Within rVV10, InAlSi2S6 (Cm, #8) (remark: doubtful: the cell and its end members may not have kept one structure) is found to have an alloy formation enthalpy from the C2/m parent compounds InSiS3 and AlSiS3 of -5.622 meV per atom.
LiNiRhSc (F-43m, #216) (on the lattice of ScRhNiZn) was studied in GGA-PBEsol, where its electronic DOS in a window of about ±0.2 eV centered on the Fermi energy equals 0.355 states/eV per atom, its average band velocity magnitude at EF equals 6.460 10⁵ m/s and its maximum atom-resolved spin moment equals 0.000 Bohr magnetons.
AlGa2Ni3 (P-3m1, #164) was studied in r²SCAN, where its electron-phonon resistivity at 300 K equals 9 μΩ-cm.
Within PET-OMAD-S (machine-learned potential), In4PAsN2 (P-42m, #111) is found to have a ΔHf of 0.1 eV atom⁻¹.
Pb5SSe3Te (I4mm, #107) (-0.75% uniaxial strain along [001]) was studied in DFT-LDA, where its volume equals 28 Å^3/atom.
Within GGA-PBEsol, InNbTa2 (P4/mmm, #123) (on the lattice of Zr2NbIn) is found to have a phonon-induced electrical resistivity parallel to the basal plane at 300 K of 35.31 μΩ-cm, a ρc (phonon-limited, 300 K) of 87.84 μΩ-cm, an EPC constant λ of 0.476 and a conduction-electron mean free path at 300 K of 4.379 nm.
Within SevenNet-0 (machine-learned potential), Zn2CdMgO4 (Cmmm, #65) (remark: without LO-TO splitting) is found to have an ω_max(Γ) of 528 1/cm.
Within r²SCAN+D3(BJ), AlCu2Ca (R-3m, #166) (remark: doubtful: it includes the strain energy of another functional's geometry) is found to have a ΔHf of -0.2 eV atom⁻¹.